Computed values

According to GGA-PBEsol, V5Nb [Cmmm, #65] (remark: without LO-TO splitting) has a maximum zone-center phonon frequency (no LO-TO splitting) of 274 cm-1.
According to PET-OMat-S (machine-learned potential), SnCa2N2 [C2/m, #12] (remark: without LO-TO splitting) has a maximum zone-center phonon frequency (no LO-TO splitting) of 478 cm-1.
At the PET-OMat-S (machine-learned potential) level, NbMo3CN2 [Imm2, #44] (remark: without LO-TO splitting) shows a maximum zone-center phonon frequency (no LO-TO splitting) of 658 cm-1.
At the rev-vdW-DF2 level, ReSTe [P63mc, #186] (remark: without LO-TO splitting) shows a maximum zone-center phonon frequency (no LO-TO splitting) of 370 cm-1.